{"formula": "Zn3SSeTe", "sg": "P3m1", "case": "ε_biax = -1.5% in the (0001) plane", "xc": "r2SCANh", "theoretical energy band gap [eV]": 1.42}
{"formula": "Ca3PbF8", "sg": "P4/mmm", "xc": "r2SCAN", "effective mass of electrons [m₀]": 1.29}